Crystal	Symmetry	System	measured	Theory	Remark	Result
hexagonal strontium oxide (SrO)	No. 194	(10-11)-oriented surface, 9.0 Å film	SrO (Fm-3m): electron affinity = 1 eV	DFT-PBEsol	-	electron affinity χ 2.7 eV
IrNi3Si2	Pmc21	neutral Si vacancy (next to 4 Ir and 5 Ni), 24-atom cell, from the pure elements	-	hybrid DFT (HSE06)	doubtful: it includes the strain energy of another functional's geometry	formation energy E_f 3.7 eV
Mn3Sn	-	(10-10) film, about 9 Å thick	-	HSEsol	-	D(E) averaged from about 0.2 eV below to about 0.2 eV above E_F 0.463 states/eV per atom; spin polarisation near the Fermi level -30.22 %; largest single-site spin moment (m_max) 3.838 μ_B
monoclinic In5Cu2Sr	No. 12	(001)-oriented surface, 4.0 Å film	-	hybrid DFT (HSE06)	doubtful: it includes the strain energy of another functional's geometry	surface energy γ 0.8 J m⁻²
Ga5Al2As5Sb2	P1	-	-	DFT (r2SCAN)	-	lattice parameter a 4.109 Å; b-axis lattice constant 9.177 Å; cell length c 10.05 Å
Sc5Pd4Au	P4/mmm	-	-	DFT-PBEsol	-	elastic stiffness coefficient c33 171.9 GPa; elastic stiffness coefficient c44 48.57 GPa; ν_H 0.336; longitudinal wave speed c_L in a polycrystal 4.793 km/s; shear sound speed (polycrystalline) 2.381 km/s; Debye temperature from elastic constants 305.0 K
tetragonal MgCa2Ba	No. 99	(110)-oriented surface, 11.6 Å film	-	DFT-PBEsol	doubtful	D(E) averaged from about 0.2 eV below to about 0.2 eV above E_F 1.338 states/eV per atom
ScPdIn5	P4/mmm	Zr substituting for Sc, 1 in 4	-	DFT (r2SCAN)	-	D(E) averaged from about 0.4 eV below to about 0.4 eV above E_F 0.383 states/eV per atom
trigonal AgPtF6	No. 163	-	-	DFT (r2SCAN)	-	ΔH_f -1.5 eV/atom
C3NH5Br	P-1	sheet, 1 layer	-	HISS	-	ionization potential (IP) 8.0 eV
tetragonal ScYN2	No. 141	(001)-oriented surface, 11.6 Å film	-	hybrid DFT (HSE06)	-	computed band gap E_g 1.1 eV
tetragonal Al2Au2Sr	No. 139	-	-	v2-sregTM	-	D(E) averaged from about 0.2 eV below to about 0.2 eV above E_F 0.494 states/eV per atom
Y3Ir	Pnma	(010) surface, 13.8 Å film	-	DFT-PBEsol	-	work function φ 2.8 eV
Ga2SeS	-	N substituting for S in a sheet, 1 in 8	-	DFT-PBEsol	-	electron affinity χ 5.5 eV
tetragonal Al3NiPt2	No. 115	Pd_Pt defect, 1 in 8	-	PET-MAD-S 1.6 (machine-learned potential)	-	energy of substitution 1.0 eV
monoclinic PbSr2B3P3O15	No. 5	-	-	DFT (r2SCAN)	-	volume 12 A^3/atom
trigonal InCuPd2	No. 156	(11-20)-oriented surface, 7.3 Å film	-	PET-MAD-S 1.6 (machine-learned potential)	-	surface energy γ 0.9 J m⁻²
Ga3AlPSb3	P3m1	(11-20) surface, 10.5 Å film	-	HISS+SOC	-	computed band gap E_g 1.4 eV
monoclinic MnCaCl4	No. 10	two-dimensional (2D) nanosheet, 1 layer	-	rVV10	-	ionization potential (IP) 6.6 eV
CsRb2Au3Sb2	C2/m	-	-	DFT-PBEsol	-	lattice parameter a 11.14 Å; b-axis lattice constant 6.455 Å; cell length c 8.188 Å; volumetric mass density 7.194 g/cm³; average nearest-neighbour interatomic distance 3.061 Å; average distance d_avg from Sb to the 3 nearest atoms 2.659 Å
cubic IrV3	No. 225	(110)-oriented surface, 10.5 Å film	-	GAM	-	D(E) averaged from about 0.2 eV below to about 0.2 eV above E_F 1.009 states/eV per atom
Ag4SnSb	P4/mmm	-	-	DFT-PBEsol	-	volume 20 A^3/atom
Ta2Ru3Pd3	Pmmm	In substituting for Pd (next to 2 Pd, 6 Ru and 4 Ta), 1 in 12	-	DFT (r2SCAN)	-	lattice parameter a 3.937 Å; b-axis lattice constant 4.036 Å; cell length c 7.518 Å; doped-site bond distance d_avg, averaged over the 12 nearest neighbours 2.816 Å; volume change per atom 1.129 %
β-silver gallium oxide	-	(100)-oriented surface, 10.9 Å film	-	DFT (LDA)	doubtful: it includes the strain energy of another functional's geometry	surface energy γ 1.1 J m⁻²
tetragonal CoRuSc4	No. 97	-	-	DFT-PBEsol	-	volume 19 A^3/atom
zircon-type scandium arsenate	No. 141	(110)-oriented surface, 4.8 Å film	-	DFT (LDA)	-	ionization potential (IP) 8.0 eV
Ta2W2S7Te	P3m1	Nb substituting for W (next to 3 S and 3 Te), 1 in 8	-	r2SCAN+D3(BJ)-ATM+SOC	doubtful: it includes the strain energy of another functional's geometry	energy of substitution -1.1 eV
trigonal AuPd2Se3	No. 164	Bi_Au defect, 1 in 6	-	TASK	-	D(E) averaged from about 0.4 eV below to about 0.4 eV above E_F 0.216 states/eV per atom
rhombohedral WZr3HfC5	No. 160	-	-	DFT (r2SCAN)	doubtful: the cells may differ in a second way, such as a distortion that only some of them made, so their differences needn't come from the stated change	D(E) averaged from about 0.4 eV below to about 0.4 eV above E_F 0.208 states/eV per atom
Sr3RuC4	C2/m	(010) surface, 7.5 Å film	-	DFT-PBEsol	-	surface energy γ 1.1 J m⁻²
Pt5InBi	P4/mmm	neutral Pt-on-Bi antisite, 28-atom cell	-	MVS	-	D(E) averaged from about 0.4 eV below to about 0.4 eV above E_F 0.540 states/eV per atom
tetragonal Mn2YSi2	No. 139	(100)-oriented surface, 7.7 Å film	-	PET-OMat-S (machine-learned potential)	-	surface energy γ 1.9 J m⁻²